Computed values

GdCBr in C2/m / r2SCAN+rVV10 / dNN(C–C): 1.33 Å / distance between the nearest gadolinium and carbon atoms: 2.35 Å / distance between the nearest gadolinium and bromine atoms: 2.90 Å
RaB4S7 in Pmn21 / r2SCAN / distance between the nearest boron and sulfur atoms: 1.88 Å / distance between the nearest radium and sulfur atoms: 3.28 Å
Ba2Ag6Zn3 in P-62m / r2SCAN / distance between the nearest silver and zinc atoms: 2.64 Å / distance between the nearest barium and silver atoms: 3.40 Å
Pd5Ga2Al in Pbam / r2SCAN / distance between the nearest palladium and aluminum atoms: 2.50 Å / distance between the nearest palladium and gallium atoms: 2.59 Å
Cs3K2IrO6 in C2/m / r2SCAN / distance between the nearest iridium and oxygen atoms: 1.92 Å / distance between the nearest potassium and oxygen atoms: 2.74 Å / distance between the nearest cesium and oxygen atoms: 2.84 Å
C14H20ClIrN2S in P-1 / r2SCAN+rVV10 / distance between the nearest nitrogen and hydrogen atoms: 1.04 Å / distance between the nearest hydrogen and carbon atoms: 1.08 Å / distance between the nearest nitrogen and carbon atoms: 1.33 Å / distance between the nearest carbon and sulfur atoms: 1.72 Å / distance between the nearest hydrogen and chlorine atoms: 2.00 Å / distance between the nearest iridium and carbon atoms: 2.11 Å
Ba2AgUO6 in C2/m / r2SCAN / distance between the nearest uranium and oxygen atoms: 2.00 Å / distance between the nearest silver and oxygen atoms: 2.17 Å / distance between the nearest barium and oxygen atoms: 2.66 Å
C10H8O2 in P-1 / r2SCAN+rVV10 / distance between the nearest carbon and hydrogen atoms: 1.08 Å / distance between the nearest carbon and oxygen atoms: 1.20 Å
TeSe in Cmcm / r2SCAN+rVV10 / distance between the nearest tellurium and selenium atoms: 2.91 Å
CaZrZn2 in P4/mmm / r2SCAN / distance between the nearest zirconium and zinc atoms: 2.86 Å / distance between the nearest calcium and zinc atoms: 3.17 Å
Hf4CuIn in P4/mmm / r2SCAN / distance between the nearest hafnium and copper atoms: 2.82 Å / dNN(Hf–Hf): 3.08 Å / dNN(In–In): 3.13 Å
Ti5Zn2Ga5 in C2/m / r2SCAN / distance between the nearest zinc and gallium atoms: 2.42 Å / dNN(Ga–Ga): 2.60 Å / distance between the nearest titanium and gallium atoms: 2.68 Å / distance between the nearest titanium and zinc atoms: 2.75 Å